1. CSi3 [P3m1], (0001) biaxial strain, ε∥ = +1%, ε⊥ = 0: r2SCAN computed band-gap energy 0.00 eV
2. WMgCa2O6 [Fm-3m]: HSE06 computed band-gap energy 4.09 eV
3. NiMnCl4 [Cmmm]: HSE06 computed band-gap energy 2.80 eV
4. half-Heusler NiVAs: PBE computed band-gap energy 0.00 eV
5. MoSeTe [Pmmn]: rev-vdW-DF2 computed band-gap energy 0.73 eV
6. CrSr3N3 [P6_3/m], at a pressure of 5 GPa: PBE computed band-gap energy 0.00 eV
7. AlIn2AsSb2 [Imm2], (100) biaxial strain, ε∥ = +3.6%, ε⊥ = 0: revTPSS computed band-gap energy 0.00 eV
8. Ag3Cu9Sn4 [Pm]: PBE computed band-gap energy 0.00 eV